Simulation summary

With MACE-MPA-0 (machine-learned potential), we obtain for Si_Sn in calcium tin fluoride CaSnF6 in Fm-3m (substitution level 1/4) a ΔE_sub of -2.98 eV. Calculations on an atomically thin sheet of vanadium diselenide (VSe2) in Cmce (1-layer) with rVV10 yield a net magnetic moment μ of 0.33 Bohr magnetons per atom. Calculations on the (11-20) face of intermetallic MoRhCo2 in P3m1 (slab thickness = 5.3 Å) with SevenNet-l3i5 (machine-learned potential) yield a surface energy of 2.27 J/m^2. With HISS, we obtain for neutral As_Sb in ordered ScAs0.5Sb0.5 in P63/mmc (32-atom simulation cell) (remark: doubtful) a DOS near EF (about ±0.4 eV) of 0.097 states/eV per atom. With r2SCAN+SOC, we obtain for In_Mg in intermetallic BaMgAg in Pnma (substitution level 1/8) (remark: doubtful: it includes the strain energy of another functional's geometry) a ΔE_sub of -0.74 eV. With HSE06, we obtain for Ag2Fe2Rh8AlGa3 in I4/mmm a net magnetic moment μ of 0.64 Bohr magnetons per atom. With PBEsol, we obtain for Al4AsB4P2Sb5 in P1 (remark: doubtful: it relaxed to a cell whose proportions differ from the given one's by over 8%) a ΔE_mix vs. Cm Al2B2PAs3 and Cm Al2B2PSb3 of 37.15 meV per atom. Calculations on the cobalt iodide CoI3 in R-3 with PBEsol+DMFT yield a maximum PM-phase persistent d-shell moment of 0.040 μB and a largest instantaneous d-electron local moment of 1.293 μB. Calculations on Mn_Ni in intermetallic MgScNi4 in F-43m (substitution level 1/16) with r²SCAN yield a ΔE_sub of 0.23 eV. With r2SCAN+SOC, we obtain for a neutral Sc-on-Ag antisite in ScAgZn2 in Fm-3m (32-atom cell) a DOS near EF (about ±0.4 eV) of 0.402 states/eV per atom. Calculations on Cd_Ga in barium gallium tantalum oxide BaGaTaO5 in C2/c (substitution level 1/4) with r²SCAN yield a unit cell dimension a of 7.133 Å, a unit-cell parameter b of 9.571 Å, a c lattice constant of 7.649 Å, an average distance from the impurity site to the 4 nearest atoms of 2.134 Å and a lattice volume change on a per-atom basis of 3.207 %. With r2SCAN+D3(BJ), we obtain for neutral Va_O (site 3 of 4) in scandium gallium oxide Sc3GaO6 in Cmc21 (relative to the pure elements, supercell of 40 atoms) a formation enthalpy of 6.75 eV. With r²SCAN, we obtain for Zr substituting for Al in WAlO4 in C2/m (1 in 6) (remark: doubtful: the cell's symmetry or starting geometry may have kept it from a lower structure) a net μ_spin per cell of 1 μB and a largest atomic spin magnetic moment of 0.521 μB. Calculations on TiNi4 in I4/m with r2SCAN+rVV10 yield a DOS near EF (about ±0.4 eV) of 1.192 states/eV per atom. With PBEsol, we obtain for neutral Cu_Pt (site 2 of 4) in intermetallic Pt9Cu2In in P4/mmm (relative to the pure elements, supercell of 24 atoms) a formation enthalpy of 0.07 eV. Calculations on the titanium rhodium arsenide TiRhAs in P-62m with r²SCAN yield a formation enthalpy of -0.92 eV/atom.